Computed values

Task: estimate the DD-RSH-CAM result for a Cu interstitial defect (Cu_i) in Al8SbAs7 (No. 216) (an ordered alloy).
Answer: closest copper–arsenic distance, charge state +1 2.49 Å